Task: estimate the PBEsol ΔSCF on r²SCAN+rVV10 geometries result for a surface Zr atom (bonded to 6 O, and to O of the adsorbate; 0.8 Å below the adsorbate-free surface's top heavy atom; one of 2 alike) beside intact adsorbed HCOOH on bare, unpassivated (-111) surface of the monoclinic polymorph of ZrO2 (surface concentration Γ = 0.75 nm⁻²) (remark: its lab check passed, but had no case like this; its calibration, in a metal, may not carry over; at best metastable, as a reacted form is lower; less sure for a transition metal in a compound).
Answer: Zr 3d5/2 binding energy (referenced to the vacuum level of the adsorbate-free surface, calibrated to one measured line) 186.35 eV

Q: What does PBEsol ΔSCF on r²SCAN+rVV10 geometries give for a Zr atom (in C12H34N4Zr; bonded to 4 N, and to O of the surface) of reacted Zr(NEtMe)4 (turned into C12H34N4Zr (with H2 from the slab, on O)) on α-cristobalite SiO2(101) surface with 4.9 single silanol groups per nm² (surface concentration Γ = 0.61 nm⁻²) (remark: its lab check passed, but had no case like this; its calibration, in a metal, may not carry over; other products may be lower; less sure for a transition metal in a compound)?
A: The Zr 3d5/2 binding energy (referenced to the vacuum level of the adsorbate-free surface, calibrated to one measured line) is 186.55 eV.